compound & symmetry & theory & compression modulus [GPa] \\
\hline
orthorhombic Ta5Mo & Cmmm & PBEsol & 218 \\
trigonal HgCd3STe3 & P3m1 & MACE-MPA-0 (machine-learned potential) & 36 \\
In2GaNSb2 & P3m1 & PBEsol & 56 \\
tetragonal Ti8CuAgZn2 & I4/mmm & PET-OMat-S (machine-learned potential) & 106 \\